Simulation summary

When a Ga atom (bonded to 4 O and 1 H; to 4 O without the defect; 1.75 Å from the defect) at an O vacancy holding two H (charge 0; as two H on metals; the missing O was bonded to 3 Ga; nearest metals Ga at 1.7 Å, Ga at 1.9 Å, Ga at 2.3 Å, Ga at 3.3 Å and Ga at 3.4 Å) in amorphous gallium zinc oxide with an atomic Ga:Zn ratio of 5:1 is calculated with DFT (r2SCAN) (remark: not checked against measurements; a learned potential made the glass; with the core hole its sign may differ), the initial-state Ga 1s binding-energy shift (relative to its element's mean in the defect-free film) is 0.16 eV and the initial-state Ga 1s binding-energy shift (relative to the same atom without the defect) is -0.09 eV.
When a Ga atom (bonded to 5 O; to 4 O without the defect; 3.58 Å from the defect) at an O vacancy (charge 0; the missing O was bonded to 1 In, 1 Ga and 1 Zn; nearest metals Ga at 1.5 Å, In at 1.6 Å, Zn at 2.2 Å, Ga at 3.3 Å and Ga at 3.6 Å) in amorphous 1:4:1 indium-gallium-zinc oxide is calculated with DFT (r2SCAN) (remark: not checked against measurements; a learned potential made the glass; with the core hole its sign may differ), the initial-state Ga 1s binding-energy shift (relative to its element's mean in the defect-free film) is 0.32 eV and the initial-state Ga 1s binding-energy shift (relative to the same atom without the defect) is 0.09 eV.
When a Ga atom (bonded to 5 O; 3.90 Å from the defect) at an O vacancy with one H 2.7 Å away (charge -1; as H on metal; the missing O was bonded to 3 In; the metals nearest to the vacant site are Ga at 1.6 Å, In at 2.1 Å, In at 2.1 Å, In at 2.2 Å and In at 3.9 Å) in amorphous 10:1:1 indium-gallium-zinc oxide is calculated with DFT (r2SCAN) (remark: not checked against measurements; a learned potential made the glass; it may ionize in a larger cell; metals trap two of the electrons, and in HSE06 such forms are almost never as stable as charge +1; without the cell's charged background, about 0.2 eV higher per unit of positive charge; with the core hole its sign may differ), the initial-state Ga 1s binding-energy shift (relative to its element's mean in the defect-free film) is 0.10 eV and the initial-state Ga 1s binding-energy shift (relative to the same atom without the defect) is 0.11 eV.
When a Ga atom (bonded to 4 O; 2.69 Å from the defect) at an O vacancy (charge +2; the missing O was bonded to 1 Ga and 3 Zn; nearest metals Zn at 2.4 Å, Zn at 2.5 Å, Zn at 2.6 Å, Ga at 2.7 Å and In at 3.1 Å) in amorphous 3:2:1 indium-gallium-zinc oxide is calculated with DFT (r2SCAN) (remark: not checked against measurements; a learned potential made the glass; without the cell's charged background, about 0.2 eV higher per unit of positive charge; with the core hole its sign may differ), the initial-state Ga 1s binding-energy shift (relative to its element's mean in the defect-free film) is 0.32 eV and the initial-state Ga 1s binding-energy shift (relative to the same atom without the defect) is 0.37 eV.